Calculated properties

1. Hf₂TcB₂ (201) surface [P4/mbm]: DFT (r2SCAN) WF 4.19 eV
2. Hf₅Ge₃C (112̄0) surface [P6₃/mcm]: DFT (r2SCAN) WF 4.49 eV
3. A15 W3Si [Pm-3n], (110) surface: DFT (r2SCAN) WF 4.59 eV
4. FeNiPt [P3112], (2-1-11) surface: DFT (r2SCAN) WF 4.99 eV